r2SCAN-D4//ωB97X-D3(BJ) gives gaseous ZrI⁻ (triplet, anion of: zirconium monoiodide) (remark: the singlet is spin-contaminated, so the true gap is probably about twice this) an electronic energy of the singlet relative to the triplet of 0.23 eV.